First-principles data

YB5O9 in P21/c, interstitial O / r²SCAN / Eb of one added O atom: -1.51 eV / volume change on inserting one O atom: 11.7 Å3 / net spin moment change of the simulation cell after inserting one oxygen atom: 0.00 μB
rhombohedral Zr5CN4 in R-3m, interstitial oxygen / r²SCAN / Eb of one added O atom: 1.16 eV / volume change on inserting one O atom: 11.4 Å3 / net spin moment change of the simulation cell after inserting one oxygen atom: 0.00 μB
triclinic Ca3Fe2Re2O12 in P1, oxygen interstitial / r2SCAN+U / Eb of one added O atom: -0.49 eV / volume change on inserting one O atom: 4.2 Å3 / net spin moment change of the simulation cell after inserting one oxygen atom: 0.00 μB / magnitude of the volume change on inserting one O atom: 4.24 Å3
cubic Sc4C3 in I-43d, interstitial oxygen / r²SCAN / Eb of one added O atom: 2.66 eV / volume change on inserting one O atom: 9.0 Å3 / net spin moment change of the simulation cell after inserting one oxygen atom: 0.00 μB
orthorhombic SrGd2O4 in Pnma, oxygen interstitial / r²SCAN / Eb of one added O atom: -0.41 eV / volume change on inserting one O atom: 12.0 Å3 / net spin moment change of the simulation cell after inserting one oxygen atom: 0.00 μB
hexagonal Hf2GeN in P63/mmc, interstitial oxygen / GGA-PBEsol / Eb of one added O atom: 2.58 eV / volume change on inserting one O atom: 6.2 Å3 / net spin moment change of the simulation cell after inserting one oxygen atom: 0.00 μB
trigonal Mn2Fe7 in P-3m1, interstitial oxygen / r²SCAN (remark: with a doubt in its output) / Eb of one added O atom: 1.96 eV
tetragonal YB4 in P4/mbm, interstitial oxygen / r²SCAN / Eb of one added O atom: 1.94 eV / volume change on inserting one O atom: 8.0 Å3 / net spin moment change of the simulation cell after inserting one oxygen atom: 0.00 μB
monoclinic GaSi3C3N in Pm, interstitial oxygen / r²SCAN (remark: with the framework broken) / Eb of one added O atom: -0.38 eV
orthorhombic Ra2Ga2O5 in Pbca, oxygen interstitial / r²SCAN / Eb of one added O atom: -1.91 eV / volume change on inserting one O atom: 8.0 Å3 / net spin moment change of the simulation cell after inserting one oxygen atom: 2 μB
V3Ga2C in P4132, interstitial O / r²SCAN / Eb of one added O atom: 0.68 eV / volume change on inserting one O atom: 11.0 Å3 / net spin moment change of the simulation cell after inserting one oxygen atom: 0.00 μB
tetragonal BaCu8P4 in I4/m, interstitial oxygen / r²SCAN / Eb of one added O atom: 1.87 eV / volume change on inserting one O atom: 11.0 Å3 / net spin moment change of the simulation cell after inserting one oxygen atom: 0.00 μB
monoclinic HfZr4N in C2/c, interstitial oxygen / r²SCAN / Eb of one added O atom: 6.09 eV / volume change on inserting one O atom: -0.2 Å3 / net spin moment change of the simulation cell after inserting one oxygen atom: 0.00 μB
rhombohedral ordered Hg0.2Cd0.8Te in R3m, interstitial oxygen / r2SCAN+rVV10 / Eb of one added O atom: 0.32 eV / volume change on inserting one O atom: 10.0 Å3 / net spin moment change of the simulation cell after inserting one oxygen atom: 0.00 μB
rhombohedral Ba6MgHf(BO3)6 in R-3, oxygen interstitial / BEEF-vdW / Eb of one added O atom: -0.94 eV / volume change on inserting one O atom: 21.0 Å3 / net spin moment change of the simulation cell after inserting one oxygen atom: 0.00 μB
rhombohedral HfMoC2 in R3m, interstitial oxygen / r²SCAN / Eb of one added O atom: 0.35 eV / volume change on inserting one O atom: 10.0 Å3 / net spin moment change of the simulation cell after inserting one oxygen atom: 0.00 μB
cubic NiZnSb in F-43m, interstitial oxygen / GGA-PBEsol / Eb of one added O atom: 0.23 eV / volume change on inserting one O atom: 12.8 Å3 / net spin moment change of the simulation cell after inserting one oxygen atom: 0.00 μB
cubic FeNi7 in Fm-3m, interstitial oxygen / r²SCAN / Eb of one added O atom: -0.18 eV / volume change on inserting one O atom: 10.6 Å3 / net spin moment change of the simulation cell after inserting one oxygen atom: 0.97 μB
tetragonal ordered InAs0.5P0.5 in P-4m2, interstitial oxygen / r²SCAN / Eb of one added O atom: 1.48 eV / volume change on inserting one O atom: 14.7 Å3 / net spin moment change of the simulation cell after inserting one oxygen atom: 0.00 μB
Al7C3N3 in P63mc, interstitial O / r²SCAN / Eb of one added O atom: 3.28 eV / volume change on inserting one O atom: 4.6 Å3 / net spin moment change of the simulation cell after inserting one oxygen atom: 0.00 μB
orthorhombic Cu7Ag in Pmmm, interstitial oxygen / r²SCAN / Eb of one added O atom: 0.22 eV / volume change on inserting one O atom: 11.0 Å3 / net spin moment change of the simulation cell after inserting one oxygen atom: 0.00 μB
rhombohedral Pt3Ag2 in R-3m, interstitial oxygen / r²SCAN / Eb of one added O atom: -0.85 eV / volume change on inserting one O atom: 15.2 Å3 / net spin moment change of the simulation cell after inserting one oxygen atom: 0.00 μB
triclinic Ni2Pt3 in P-1, interstitial oxygen / r²SCAN / Eb of one added O atom: 0.19 eV / volume change on inserting one O atom: 10.1 Å3 / net spin moment change of the simulation cell after inserting one oxygen atom: 0.45 μB
tetragonal Ba2SrB18 in P4/mmm, interstitial oxygen / r²SCAN / Eb of one added O atom: 2.15 eV / volume change on inserting one O atom: 15.2 Å3 / net spin moment change of the simulation cell after inserting one oxygen atom: 0.00 μB
hexagonal Mn3Fe2Ge3 in P63/mcm, interstitial oxygen / r²SCAN / Eb of one added O atom: 2.47 eV / volume change on inserting one O atom: 6.7 Å3 / net spin moment change of the simulation cell after inserting one oxygen atom: 1.32 μB
Ta6CN2 in P-31m, interstitial O / r²SCAN / Eb of one added O atom: 2.55 eV / volume change on inserting one O atom: 3.2 Å3 / net spin moment change of the simulation cell after inserting one oxygen atom: 0.00 μB
monoclinic Hf5ZrN5 in C2/m, interstitial oxygen / r²SCAN (remark: with one N atom pushed out of its site, with the framework broken) / Eb of one added O atom: 4.64 eV
BaNi12B6 in R-3m, interstitial O / r²SCAN / Eb of one added O atom: 0.93 eV / volume change on inserting one O atom: 8.1 Å3 / net spin moment change of the simulation cell after inserting one oxygen atom: 0.00 μB
cubic ordered Zr0.75Ti0.25 in Pm-3m, interstitial oxygen / r²SCAN / Eb of one added O atom: 6.00 eV / volume change on inserting one O atom: 2.3 Å3 / net spin moment change of the simulation cell after inserting one oxygen atom: 0.00 μB
Pr3Th5As8 in R-3m, interstitial O / r²SCAN (remark: sensitive to the k-mesh) / Eb of one added O atom: 4.06 eV
Zr10Si3Sb3 in P-62m, interstitial O / revTPSS (remark: in a cell of 16 atoms) / Eb of one added O atom: 5.56 eV / volume change on inserting one O atom: -4.5 Å3
Zr6NiSb2 in P-62m, interstitial O / r²SCAN / Eb of one added O atom: 4.52 eV / volume change on inserting one O atom: 9.1 Å3 / net spin moment change of the simulation cell after inserting one oxygen atom: 0.00 μB